Computed values

According to PET-OMAD-S (machine-learned potential), V₂FeBaAgNaO₈ (P3m1) (under biaxial strain of +2% in the (0001) plane) has an elastic strain energy of 6.045 meV/atom and a ⟨σ∥⟩ (tension positive) of 3.747 GPa.
According to SevenNet-0 (machine-learned potential), NbRu2Ni (P4/mmm) (-3.6% biaxial strain in the (100) plane) has an elastic strain energy of 21.01 meV/atom and a ⟨σ∥⟩ (tension positive) of -6.744 GPa.
According to PET-OMAD-S (machine-learned potential), Mn₂B (I4/mcm) (ε_[100] = -1.5%, uniaxial) has an elastic strain energy of 2.441 meV/atom and a uniaxial stress σ (positive in tension) of -6.220 GPa.
According to SevenNet-l3i5 (machine-learned potential), Cd₆S₂SeTe₃ (P3m1) (ε_[0001] = +2%, uniaxial) has an elastic strain energy of 2.066 meV/atom and a uniaxial stress σ (positive in tension) of 1.060 GPa.
According to rigid-ion Morse (force field), delafossite CuScO₂ (R3̄m) (under biaxial strain of +3% in the (0001) plane) has an elastic strain energy of 17.83 meV/atom and a ⟨σ∥⟩ (tension positive) of 7.069 GPa.
According to PET-MAD-S 1.6 (machine-learned potential), MoZr₄N₄ (I4/m) (under biaxial strain of -1.5% in the (001) plane) has an elastic strain energy of 9.790 meV/atom and a ⟨σ∥⟩ (tension positive) of -8.463 GPa.
According to r2SCAN, PtAgB (P3̄m1) (ε_[112̄0] = -1%, uniaxial) (remark: doubtful) has an elastic strain energy of -1.933 meV/atom.
According to PBEsol, Zn₂Cd₃MgS₆ (P3m1) (under biaxial strain of -3% in the (112̄0) plane, other dimensions fixed) (remark: doubtful: two programs disagree under PBEsol) has an elastic strain energy of 21.07 meV/atom.
According to PET-OMat-S (machine-learned potential), Fe (Fm3̄m) (uniaxial [111] strain of +1.5%, laterally clamped) has an elastic strain energy of 1.888 meV/atom and a uniaxial stress σ (positive in tension) of 3.779 GPa.
At the PBEsol level, ZnHg₂Cd₂Se₃S₂ (Cm) (under biaxial strain of +1% in the (100) plane) shows an elastic strain energy of 1.153 meV/atom and a ⟨σ∥⟩ (tension positive) of 0.781 GPa.
At the r2SCAN level, SrAg2SnS4 (I222) (-2.4% uniaxial strain along [010]) shows an elastic strain energy of 1.274 meV/atom and a uniaxial stress σ (positive in tension) of -0.685 GPa.
According to MACE-MPA-0 (machine-learned potential), β-BeO (ε_[100] = -1%, uniaxial) has an elastic strain energy of 0.640 meV/atom and a uniaxial stress σ (positive in tension) of -2.854 GPa.
At the PET-OMat-S (machine-learned potential) level, Al₄Co₄NbTaTi₂ (Cm) (under biaxial strain of +3% in the (001) plane) shows an elastic strain energy of 18.24 meV/atom and a ⟨σ∥⟩ (tension positive) of 6.696 GPa.
According to PET-OMAD-S (machine-learned potential), InNiPtMg (F4̄3m) (ε_[111] = +1%, uniaxial) has an elastic strain energy of 0.861 meV/atom and a uniaxial stress σ (positive in tension) of 1.763 GPa.
According to PBEsol, PdCsO₆Br (P312) (under biaxial strain of +1.5% in the (112̄0) plane) has an elastic strain energy of 2.041 meV/atom and a ⟨σ∥⟩ (tension positive) of 1.410 GPa.
At the MACE-MPA-0 (machine-learned potential) level, Cu4Al (R-3m) (+5.4% shear strain between [0001] and [11-20]) shows an elastic strain energy of 5.129 meV/atom and a shear stress of 2.420 GPa.
At the r2SCAN level, vacancy-ordered double perovskite Rb2PtCl6 (Fm-3m) (+0.5% biaxial strain in the (001) plane) shows an elastic strain energy of 0.106 meV/atom and a ⟨σ∥⟩ (tension positive) of 0.120 GPa.
At the PET-MAD-S 1.6 (machine-learned potential) level, BiCoY₆Sb (P6̄) (under biaxial strain of +1% in the (101̄0) plane) shows an elastic strain energy of 0.713 meV/atom and a ⟨σ∥⟩ (tension positive) of 0.622 GPa.
According to MACE-MPA-0 (machine-learned potential), Al4InGaP4As2 (Cm) (+4.5% uniaxial strain along [001], other dimensions held) has an elastic strain energy of 19.26 meV/atom and a uniaxial stress σ (positive in tension) of 5.851 GPa.
At the HSE06 level, δ-SnAu (P6₃/mmc) (under biaxial strain of -2% in the (0001) plane) (remark: doubtful) shows an elastic strain energy of 9.462 meV/atom.
According to BEEF-vdW, SnZn₃CdO₆ (R3m) ([11̄00], [0001] shear strain component = +6.75%) has an elastic strain energy of 6.219 meV/atom and a shear stress of 2.195 GPa.
According to PET-OMAD-S (machine-learned potential), Ba₃Ge₂Si₂ (Immm) (under biaxial strain of +2.25% in the (001) plane, other dimensions fixed) has an elastic strain energy of 7.392 meV/atom and a ⟨σ∥⟩ (tension positive) of 1.760 GPa.
At the GFN1-xTB (tight binding) level, Bi₃SbSeTe₅ (Pm) (under biaxial strain of +1% in the (001) plane, other dimensions fixed) shows an elastic strain energy of 1.802 meV/atom and a ⟨σ∥⟩ (tension positive) of 0.953 GPa.
According to PET-OMAD-S (machine-learned potential), NaLiZnTe2 (P3m1) (+1.5% biaxial strain in the (0001) plane) has an elastic strain energy of 1.983 meV/atom and a ⟨σ∥⟩ (tension positive) of 0.833 GPa.